DFT results

According to LDA, Ga₂In₃P₅ (I-4m2, #119) has a hole mass (harmonic mean over directions) of 0.121 m_e.
At the PBEsol level, Nb₄Na₃KO₁₂ (Im-3m, #229) (remark: doubtful) shows a hole mass (harmonic mean over directions) of 1.558 m_e.
At the TASK level, FeRuTiGe (F-43m, #216) shows a hole mass (harmonic mean over directions) of 0.210 m_e.
According to r²SCAN+D3(BJ), ZnSn₂O₃ (Pmmn, #59) has a hole mass (harmonic mean over directions) of 0.567 m_e.